{"compound": "Cu2 Ni1 Pt1", "space_group": "I4/mmm", "system": "Co incorporated on the Ni sublattice, substituted fraction x = 1/8", "method": "r²SCAN+rVV10", "remark": "doubtful", "degree of spin polarisation around EF [%]": -32.29, "net magnetic moment of the simulation cell (spin only) [μB]": 5.514}
{"compound": "Pd7 Ru1", "space_group": "Fm-3m", "system": "Mo incorporated on the Ru sublattice, substituted fraction x = 1/4", "method": "HSE06", "degree of spin polarisation around EF [%]": -69.20}
{"compound": "B4 Mn1", "system": "(010)-oriented slab, roughly 11 Å in thickness, outermost B sites occupied by C", "method": "HSE06", "degree of spin polarisation around EF [%]": 43.96, "highest spin magnetic moment among all atomic sites [μB]": 2.573}
{"compound": "Co2 Cu3 Ni1", "space_group": "P3m1", "method": "vdW-DF-cx", "remark": "doubtful: the cells may be in different spin or electronic states, so their differences needn't come from the stated change", "degree of spin polarisation around EF [%]": -47.44}
{"compound": "Co1 Fe10 Pd1", "space_group": "C2/m", "method": "r²SCAN", "degree of spin polarisation around EF [%]": -52.03, "shear modulus (VRH average) [GPa]": 73.88, "Hill-averaged Young's modulus [GPa]": 194.1, "highest spin magnetic moment among all atomic sites [μB]": 3.019, "ΔH_mix relative to Fe5Co (Cmmm) and Fe5Pd (Cmmm) [meV/atom]": 3.316, "Hill-averaged Poisson ratio": 0.313}
{"compound": "Co1 Fe3 Ni1 (110)", "space_group": "P4mm", "system": "3.5 Å thick layer", "method": "HSE06", "remark": "doubtful", "degree of spin polarisation around EF [%]": -8.94}
{"compound": "Ag2 Co2 Cu3", "space_group": "Cm", "system": "Au incorporated on the Ag sublattice (next to 4 Ag, 5 Co and 3 Cu), substituted fraction x = 1/10", "method": "HSE06", "remark": "doubtful: the cells may be in different spin or electronic states, so their differences needn't come from the stated change", "degree of spin polarisation around EF [%]": -21.16, "net magnetic moment of the simulation cell (spin only) [μB]": 19.61, "highest spin magnetic moment among all atomic sites [μB]": 2.243}
{"compound": "Al3 Fe4 Si1 (110)", "space_group": "P4/mmm", "system": "4.0 Å thick layer", "method": "HSE06", "remark": "doubtful", "degree of spin polarisation around EF [%]": 16.98}
{"compound": "Ni1 Pt3 Rh1", "space_group": "Cm", "method": "r²SCAN", "degree of spin polarisation around EF [%]": -21.97, "highest spin magnetic moment among all atomic sites [μB]": 1.019, "ΔH_mix relative to RhNi4 (I4/m) and RhPt4 (I4/m) [meV/atom]": -46.11}
{"compound": "TiFe2Al", "space_group": "P4/mmm", "system": "Cd substituting for Al, 25% Cd", "method": "v2-sregTM", "remark": "doubtful: the average over energy may be far from the value at the Fermi level itself, and can even change the other way", "degree of spin polarisation around EF [%]": -51.24}
{"compound": "Co1 Mg2 Sc2 (110)", "space_group": "I4/mmm", "system": "8.8 Å thick layer", "method": "HSE06", "degree of spin polarisation around EF [%]": 18.51, "highest spin magnetic moment among all atomic sites [μB]": 1.676}
{"compound": "Cr1 P4 Si4", "space_group": "P1", "method": "r²SCAN", "remark": "doubtful: the average over energy may be far from the value at the Fermi level itself, and can even change the other way", "degree of spin polarisation around EF [%]": -93.90}
{"compound": "Cu1 Fe1 Pt1 (100)", "space_group": "Imm2", "system": "5.4 Å thick layer", "method": "PBEsol", "remark": "doubtful", "degree of spin polarisation around EF [%]": -60.58}
{"compound": "ordered WVS2.5Se1.5", "space_group": "P3m1", "system": "neutral vanadium monovacancy (next to 6 S), 36 atoms/cell", "method": "r²SCAN", "remark": "doubtful: the k-mesh, or the interpolation on it, may be too coarse", "degree of spin polarisation around EF [%]": -4.07, "net magnetic moment of the simulation cell (spin only) [μB]": 3.542}
{"compound": "Nb1 Si2 Ti1 Y2", "space_group": "P-4m2", "system": "neutral Ti antisite on the Nb site, 24 atoms/cell", "method": "mBEEF", "remark": "doubtful: the cells may be in different spin or electronic states, so their differences needn't come from the stated change", "degree of spin polarisation around EF [%]": 24.15, "net magnetic moment of the simulation cell (spin only) [μB]": 1.1}
{"compound": "Al2 Co1 Ni2", "system": "(10-11)-oriented slab, roughly 9 angstroms thick, using the ordered phase's crystallographic axes", "method": "HSE12s", "remark": "doubtful", "degree of spin polarisation around EF [%]": 29.54}
{"compound": "Mo1 S8 Ta2 Zr1", "space_group": "Pmm2", "method": "rVV10", "degree of spin polarisation around EF [%]": 11.19, "shear modulus (VRH average) [GPa]": 23.88, "Hill-averaged Young's modulus [GPa]": 61.95, "highest spin magnetic moment among all atomic sites [μB]": 0.302, "Hill-averaged Poisson ratio": 0.297}
{"compound": "Cs2NaErCl6", "space_group": "Fm-3m", "method": "PBEsol", "degree of spin polarisation around EF [%]": -99.98, "highest spin magnetic moment among all atomic sites [μB]": 2.815}
{"compound": "CoAg3Cu2", "space_group": "P3m1", "system": "(11-20) surface, 6.8 Å film", "method": "HSE06", "remark": "doubtful", "degree of spin polarisation around EF [%]": -14.37}
{"compound": "Cu1 Ni2 Ru1 (11-20)", "space_group": "R3m", "system": "3.8 Å thick layer", "method": "BLYP", "degree of spin polarisation around EF [%]": -45.35, "highest spin magnetic moment among all atomic sites [μB]": 0.659}
{"compound": "HfCrN", "space_group": "P4/nmm", "system": "Fe substituting for Cr, 1 in 8", "method": "r²SCAN", "remark": "doubtful", "degree of spin polarisation around EF [%]": -3.96, "highest spin magnetic moment among all atomic sites [μB]": 2.375}
{"compound": "ordered TaCo6Al0.5Ga0.5", "space_group": "I4/mmm", "method": "PBEsol", "remark": "doubtful", "degree of spin polarisation around EF [%]": -48.84}
{"compound": "Fe3 Ni5 Pt2 (110)", "space_group": "P4/mmm", "system": "3.7 Å thick layer", "method": "PBEsol", "degree of spin polarisation around EF [%]": -56.00, "highest spin magnetic moment among all atomic sites [μB]": 3.112}
{"compound": "CoPt2Ni", "space_group": "Pmm2", "system": "(110) surface, 6.5 Å film", "method": "r²SCAN+rVV10", "remark": "doubtful", "degree of spin polarisation around EF [%]": -72.11}